Calculations on amorphous Si51Al25Y24 oxynitride with 8% N with r²SCAN+rVV10 (remark: a learned potential made the glass) yield a mass density ρm of 3.373 g/cm3, an elastic modulus of 103 GPa, an average cation coordination of 4.72, an average bond distance of 1.912 Å and a per-atom formation energy of -3.07 eV atom⁻¹.

Calculations on a-As7Sb33Se60 with r²SCAN+rVV10 (remark: a learned potential made the glass) yield a mass density ρm of 5.066 g/cm3, an elastic modulus of 19.0 GPa, an average coordination number Z of 2.55, an average bond distance of 2.609 Å and a per-atom formation energy of -0.159 eV atom⁻¹.

Calculations on amorphous Hf61Lu39 oxynitride with 50% N with r²SCAN+rVV10 (remark: a learned potential made the glass) yield a mass density ρm of 9.970 g/cm3, an elastic modulus of 152 GPa, an average cation coordination of 5.75, an average bond distance of 2.188 Å and a per-atom formation energy of -2.70 eV atom⁻¹.

Calculations on amorphous 71.7Al2O3·17B2O3·11.3SiO2 with r²SCAN+rVV10 (remark: a learned potential made the glass) yield a mass density ρm of 2.998 g/cm3, an elastic modulus of 147 GPa, an average cation coordination of 4.34, an average bond distance of 1.747 Å and a per-atom formation energy of -3.07 eV atom⁻¹.

With r²SCAN+rVV10, we obtain for a-Si0.54Sr0.25Ca0.21O1.299N0.161 (remark: a learned potential made the glass) a mass density ρm of 3.311 g/cm3, an elastic modulus of 82.0 GPa, an average cation coordination of 5.23, an average bond distance of 2.160 Å and a per-atom formation energy of -2.98 eV atom⁻¹.

Calculations on amorphous Ge50Bi40Ba10 oxide with r²SCAN+rVV10 (remark: a learned potential made the glass) yield a mass density ρm of 6.224 g/cm3, an elastic modulus of 48.6 GPa, an average cation coordination of 5.00, an average bond distance of 2.172 Å and a per-atom formation energy of -1.75 eV atom⁻¹.

With r²SCAN+rVV10, we obtain for amorphous Ti74Nb20Pb6 oxide (remark: a learned potential made the glass) a mass density ρm of 4.489 g/cm3, an elastic modulus of 104 GPa, an average cation coordination of 5.74, an average bond distance of 1.998 Å and a per-atom formation energy of -3.12 eV atom⁻¹.

Calculations on Co78Fe6P16 amorphous alloy with r2SCAN meta-GGA (remark: a learned potential made the glass) yield a mass density ρm of 8.191 g/cm3, an average coordination number Z of 12.2, an average bond distance of 2.489 Å and a per-atom formation energy of -0.0654 eV atom⁻¹.

With r²SCAN+rVV10, we obtain for amorphous 55.1HfO2·27.5Lu2O3·17.4Ta2O5 (remark: a learned potential made the glass) a mass density ρm of 9.090 g/cm3, an elastic modulus of 127 GPa, an average cation coordination of 6.23, an average bond distance of 2.127 Å and a per-atom formation energy of -3.57 eV atom⁻¹.

Calculations on a-SiO1.31N0.46 with r²SCAN+rVV10 (remark: a learned potential made the glass) yield a mass density ρm of 2.437 g/cm3, an elastic modulus of 108 GPa, an average cation coordination of 3.97, an average bond distance of 1.662 Å and a per-atom formation energy of -2.38 eV atom⁻¹.

Calculations on amorphous Zr64Ge36 oxide with r²SCAN+rVV10 (remark: a learned potential made the glass) yield a mass density ρm of 4.995 g/cm3, an elastic modulus of 109 GPa, an average cation coordination of 5.80, an average bond distance of 2.042 Å and a per-atom formation energy of -2.96 eV atom⁻¹.

With a learned potential, we obtain for amorphous Ge18S67.2Se14.8 a ρ_mass of 2.575 g/cm3, a number of atoms per unit volume of 33.51 atoms/nm³ and a MCN of 2.364.

Calculations on Fe70Co18B12 amorphous alloy with r2SCAN meta-GGA (remark: a learned potential made the glass) yield a mass density ρm of 7.676 g/cm3, an average coordination number Z of 12.5, an average bond distance of 2.514 Å and a per-atom formation energy of 0.0490 eV atom⁻¹.

Calculations on Ca70Ti20Fe10 amorphous alloy (at.%) with r2SCAN meta-GGA (remark: a learned potential made the glass) yield a mass density ρm of 2.045 g/cm3, an average coordination number Z of 12.2, an average bond distance of 3.608 Å and a per-atom formation energy of 0.159 eV atom⁻¹.

Calculations on amorphous 51.5SiO2·15.6Y2O3·28.7ZrO2·4.2B2O3 with r²SCAN+rVV10 (remark: a learned potential made the glass) yield a mass density ρm of 3.930 g/cm3, an elastic modulus of 93.4 GPa, an average cation coordination of 5.18, an average bond distance of 1.992 Å and a per-atom formation energy of -3.33 eV atom⁻¹.

With r²SCAN+rVV10, we obtain for amorphous 51ZrO2·29PbO·20TiO2 (remark: a learned potential made the glass) a mass density ρm of 6.083 g/cm3, an elastic modulus of 79.9 GPa, an average cation coordination of 5.82, an average bond distance of 2.187 Å and a per-atom formation energy of -3.05 eV atom⁻¹.